r2SCAN meta-GGA gives MoAlGe2 (molybdenum aluminum germanide) [P42nm] an E_f of 0.0 eV per atom. r²SCAN+rVV10 predicts that Nb3O5F4 [P1] has an E_f of -3.1 eV per atom.